[r2SCAN+rVV10] TlNbSe3 in P212121, (001) surface: surface energy = 0.3 J/m2
[DFT-r2SCAN] AlCsS2 in C2/c, (0 1 0) surface plane: ionization energy = 4.8 eV
[r2SCAN+D4] Al2La2TeSe5 in Amm2: formation energy = -1.5 eV/atom
[r2SCAN with the gap of HSE06, with independent particles] BiSnCo2TaHf in P-4m2: film's extinction coefficient k at 365 nm = 3.08, film's refractive index n at 365 nm = 3.47
[DFT-r2SCAN] Cu3Y3O8 in P21: volume = 13 Å³/atom
[DFT-r2SCAN] KNa5O6 in Amm2, (1 1 1) surface plane: surface energy = 0.6 J/m2
[Boltzmann equation in PET-MAD, on a structure that the potential relaxed and DFT didn't] ordered Mg0.8Zn0.2S in I-4m2, temperature: 300, grain: 20: mean lattice thermal conductivity in grains of 20 nm at 300 K by the Boltzmann equation in a learned potential = 5.28 W/(m K)
[r2SCAN+U] Be18Al3CrO24 in P-31m (remark: the magnetic order is undecided): net magnetic moment = 0.1 μB/atom
[r2SCAN with the coupling to phonons] Nb2Ge in Pnma: Sommerfeld coefficient γ in r2SCAN = 3.13 mJ/(mol K²)
[r2SCAN+rVV10] SiS2-type BeCl2: bulk modulus = 14 GPa
[r2SCAN+rVV10] Bi2BaKO6 in Fm-3m: net magnetic moment = 0.0 μB/atom
[DFT-r2SCAN] Zn2Cu2SiS2Cl2 in I-4m2, (1 0 0) surface plane: surface energy = 0.2 J/m2
[r2SCAN+rVV10] rhombohedral Sb in R-3m, (01-12) surface: work function = 4.3 eV; vs measured: Sb (R-3m): work function = 4.56 eV (mean of literature values, surface cleanliness less certain)
[optB86b-vdW] CuYCsTe3 in Cmcm: density = 5.46 g/cm³, states at Fermi level = 0.572 per eV per atom
[PBEsol against the same mixture relaxed again] Ni2Al2GeSi in Pnma, compare: mixture: energy in PBEsol above the mixture of its competing phases = 20 meV per atom
[r2SCAN+rVV10] HgLi2SiSe4 in P-42m: bulk modulus = 40 GPa